Formula; Case; Functional; Remark; Electronic reaction energy [eV]; Reaction free energy with each gas at 1 bar (200 °C) [eV]; Reaction free energy with each gas at 1 bar (300 °C) [eV]; Reaction free energy with each gas at 1 bar (400 °C) [eV]
TiSi2(s) formation via TiCl4(g) + 2 SiH3CH3(g) → TiSi2(s) + 2 CH4(g) + 4 HCl(g); -; r²SCAN+rVV10//rev-vdW-DF2; this method missed its lab check, putting depositions too far uphill; 2.49; 0.96; 0.64; 0.31
the reaction Cu(hfac)(cod)(g) + 1/2 chd(g) → Cu(s) + Hhfac(g) + cod(g) + 1/2 C6H6(g); Hhfac: hexafluoroacetylacetone (enol), chd: 1,3-cyclohexadiene, cod: 1,5-cyclooctadiene, hfac: hexafluoroacetylacetonate; optB88-vdW//rev-vdW-DF2; this method missed its lab check, putting depositions too far uphill; -0.01; -0.85; -1.01; -1.17
reaction Mo(N(CH3)2)4(g) + 4 BH3(g) → Mo(s) + 4 BH2N(CH3)2(g) + 2 H2(g); -; rev-vdW-DF2; this method missed its lab check, putting depositions too far uphill; -8.36; -8.56; -8.63; -8.71
reaction 1/2 [ScCl3]2(g) + SiCl4(g) + 7/2 H2(g) → ScSi(s) + 7 HCl(g); -; r²SCAN+rVV10//rev-vdW-DF2; this method missed its lab check, putting depositions too far uphill; 6.95; 5.55; 5.26; 4.97
reaction Ni(iPr-amd)2(g) + 4 SiH3Cl(g) → NiSi2(s) + 2 CH3CH(CH3)NCHCH3(g) + 2 SiCl2(g) + 2 CH3CN(g) + C2H2(g) + 8 H2(g); iPr-amd: N,N'-diisopropylacetamidinate; RPBE//rev-vdW-DF2; this method missed its lab check, putting depositions too far uphill; 5.06; -2.85; -4.26; -5.68
the reaction Ni(EtCp)2(g) + SiH3CH3(g) → NiSi(s) + 2 cyclo[C(CHCH3)CHCHCHCH](g) + 1/2 C2H4(g) + 3 H2(g); -; RPBE//rev-vdW-DF2; this method missed its lab check, putting depositions too far uphill; 1.01; -1.57; -2.01; -2.47
reaction NiCp2(g) + H2(g) → Ni(s) + 2 CpH(g); -; r²SCAN+rVV10//rev-vdW-DF2; this method missed its lab check, putting depositions too far uphill; -0.54; -0.52; -0.55; -0.56
reaction HfI4(g) + 2 SiH3N(CH3)2(g) → HfSi2(s) + 2 CH3NCH2(g) + 4 H2(g) + 4 I(g); -; r²SCAN+rVV10//rev-vdW-DF2; this method missed its lab check, putting depositions too far uphill; 10.82; 6.69; 5.92; 5.15
the reaction Co(CO)3(NO)(g) + O3(g) → Co(s) + 3 CO2(g) + NO(g); -; r²SCAN+rVV10//rev-vdW-DF2; this method missed its lab check, putting depositions too far uphill; -7.88; -8.89; -9.11; -9.32
reaction WH2Cp2(g) + 5 N2H4(g) → W(s) + 10 HCN(g) + 11 H2(g); -; rev-vdW-DF2; this method missed its lab check, putting depositions too far uphill; 10.45; -2.61; -4.73; -6.88
reaction 2 Ni(CO)4(g) + 3/2 [Al(CH3)3]2(g) → Ni2Al3(s) + 9/2 C2H6(g) + 8 CO(g); -; optB88-vdW//rev-vdW-DF2; this method missed its lab check, putting depositions too far uphill; 1.38; -3.95; -5.03; -6.07
reaction Zr(N(CH3)2)3Cp(g) + 5/2 [AlCl3]2(g) + 15/2 H2(g) → ZrAl3(s) + 2 AlHCl2(g) + 3 CH3NCH2(g) + 5/2 C2H4(g) + 11 HCl(g); -; optB88-vdW//rev-vdW-DF2; this method missed its lab check, putting depositions too far uphill; 19.98; 13.74; 12.50; 11.29